DFT results

According to r²SCAN, BeCd$_4$S$_2$Se$_3$ (R3m) has a calculated minimum direct energy gap of 1.188 eV.
According to HSE06, β-plumbic oxide (biaxially strained by +1.2% in the (100) plane) has a calculated minimum direct energy gap of 0.452 eV, an energy difference ΔE with respect to the unstrained lattice of 1.730 meV per atom and an average in-plane stress (tensile positive) of 1.845 GPa.
According to PET-OMAD-S (machine-learned potential), WPd$_3$ (I4/mmm) ([110] axis strained uniaxially by -1%) has a lowest Γ-point phonon frequency excluding acoustic modes (imaginary reported as negative) of 129.9 cm-1.
According to LDA, Zr$_4$InB$_2$Se (P-6m2) has a formation energy per atom of -0.8 eV atom⁻¹.
At the MS-PBEl level, In3AsS2 (Immm) shows a formation energy per atom of -0.3 eV atom⁻¹.
According to SevenNet-0 (machine-learned potential), Al$_2$HfN$_2$ (R-3m) (remark: doubtful: it includes the strain energy of another functional's geometry) has a formation energy per atom of -0.9 eV atom⁻¹.
According to r²SCAN, LaPt$_4$Ag (P-6m2) has a formation energy per atom of -0.7 eV atom⁻¹.
At the r²SCAN level, TiCo$_4$Al$_3$ (I4/mmm) shows a volume per atom of 12 Å3/atom.
According to PBEsol, MnGa$_2$Sn$_6$ (P-62m) (remark: not the ground state) has a volume per atom of 22 Å3/atom.
According to r²SCAN, Ra$_2$LaPO$_6$ (Fm-3m) has a volume per atom of 14 Å3/atom.
In the lab, unstrained Cu2O (Pn-3m) shows a band gap of 2.02 eV. According to rev-vdW-DF2, cuprite red copper oxide ([110] axis strained uniaxially by -3%) has a calculated electronic band gap of 0.6 eV.
According to PBEsol, CaY$_3$ (Pmm2) has an EPC constant λ of 0.600 and an electron mean free path λ (300 K) of 1.709 nm.
According to PBEsol, SrZn$_2$AlGe (I4mm) has a bulk resistivity × MFP, basal plane of 17.27 10⁻¹⁶ Ω m², a product of resistivity and electron mean free path along the c direction of 34.01 10⁻¹⁶ Ω m², a Hill-averaged Poisson ratio of 0.212, an aggregate compressional wave velocity V$_P$ of 4.756 km s⁻¹, a polycrystalline transverse sound velocity of 2.876 km s⁻¹ and a Debye temperature (elastic) of 349.6 K.
At the PET-OMat-S (machine-learned potential) level, Ta2Nb2AsP3 (Pmm2) shows a B$_0$ of 188 GPa.
According to HSE06, B19′ NiTi (+2.4% shear deformation between [100] and [010]) has a lowest Γ-point phonon frequency excluding acoustic modes (imaginary reported as negative) of 162.3 cm-1.
At the r²SCAN level, PtCdAg$_2$ (P-6m2) shows a volume per atom of 17 Å3/atom.